According to RPBE//rev-vdW-DF2, cyclo[C(CH$_{3}$)CH(O)CHCCH]* + O* → cyclo[C(CH$_{3}$)CCCHCH(O)]* + OH* on Ir(100) has an activation barrier from the separately adsorbed reactants of 1.47 eV.

At the RPBE//rev-vdW-DF2 level, the elementary step WF$_{6}$(ads) + H(ads) → WF$_{5}$(ads) + HF(ads) on tetragonal WSi$_{2}$(112) (Si termination) precovered with 7.2 H nm⁻² (periodic surface cell of 1.24 square nanometres) (remark: the layer rearranges into a higher form than its reference, and a lower one may exist; only an estimate, as no saddle converged) shows an activation barrier from the separately adsorbed reactants of 2.08 eV.